Simulation summary

| formula | case | theory | remark | result |
|---|---|---|---|---|
| free-standing (001) slab of monoclinic (P21/c) ZrO2 with 6 cation layers | 2×1 cell, bare faces, 2 scandium in place of zirconium and 1 oxygen vacancy per 54 Å² cell, dopants in the middle layers | PBEsol on r2SCAN+rVV10 geometries | not checked against measurements; the doped film is only metastable; includes a rearrangement of a face | Sc incorporation energy from bixbyite Sc2O3 with monoclinic ZrO2 formed 0.607 eV per Sc; abs. change in face-to-face E_vac offset (doped vs. undoped) 0.24 eV |
| free-standing (100) slab of polar orthorhombic (Pca21) Hf0.5Zr0.5O2 with 6 cation layers | c as polar axis, alternating Hf and Zr planes, 1×2 cell, no passivation, 2 Sc for Hf with 1 O vacancy per cell of 51 Å², dopants in the top cation layer at the face lower in vacuum level before doping | LDA on r2SCAN+rVV10 geometries | not checked against measurements | Sc incorporation energy from bixbyite Sc2O3 with monoclinic HfO2 formed -0.202 eV per Sc; change in vacuum level difference upon doping (initially higher-E_vac face minus initially lower-E_vac face) 0.41 eV |
| a free-standing (10-10) film of 6 cation layers cut from wurtzite (P63mc) GaN | 2×1 cell, bare, doped with 1 Sc for Ga per 33 Å² cell, dopants in the middle layers | r2SCAN+rVV10 | not checked against measurements | solution energy (taking up rock-salt ScN and giving off wurtzite GaN) 1.076 eV per Sc; abs. change in face-to-face E_vac offset (doped vs. undoped) 0.08 eV |